PBEsol run on bare Ru(0001), band of the torsion of CH3 bonded to three Ru (mixed with the rock of CH3 bonded to three Ru; 3 modes per cell) at the reacting site after the step AlMe2* → AlMe* + Me* (earlier: AlMe3 monomer dissociates at its bond to Me), 1.0 nm² cell (remark: not checked against measurements; one Me had left the Al atom beforehand, which the equation doesn't show; the product may have lower forms) finished: IR intensity per cell with the field normal to the surface = 0.0 km/mol
rev-vdW-DF2 run on a-SiO2 (4.1 OH/nm²), band of the bend of OH bonded to Si (mixed with the Si-O stretch of OH bonded to Si; motion of the slab's own bonds; the highest in wavenumber of 3 such; 2 modes per cell) at the reacting site before the step O-H* + O-Si(nPr)Cl2* → (O)2Si(nPr)Cl* + HCl (earlier: Si(nPr)Cl3 binds at O-H and loses Cl as HCl), 1.5 nm² per periodic cell (remark: not checked against measurements; one small patch, and a learned potential made the glass) finished: IR intensity per cell with the field normal to the surface = 40 km/mol
PBEsol run on zinc-blende ZnS(110) with 1 ML of H2S (one per surface Zn), one-third dissociated into SH and H, band of the rock of CH3 bonded to Si (mixed with the antisymmetric Si-C stretch of CH3 bonded to Si; the 2nd highest in wavenumber of 3 such; 2 modes per cell) at the reacting site after the step S-H* + SiMe3(NMe2) → S-SiMe3* + HNMe2, 1.2 nm² per periodic cell (remark: not checked against measurements; the product may have lower forms; rough, from few k-points) finished: in-plane IR intensity per cell (x + y) = 35 km/mol
PBEsol run on β-Si3N4(0001) functionalized with NH2 at 6.0/nm² and NH at 6.0/nm², band of the rock of CH3 bonded to Si (the higher in wavenumber of 2 such; 2 modes per cell) at the reacting site after the step N-H* + SiMe2(NMe2)2 → N-SiMe2(NMe2)* + HNMe2, 1.5 nm² per periodic cell (remark: not checked against measurements; the product may have lower forms) finished: IR intensity per cell with the field normal to the surface = 10 km/mol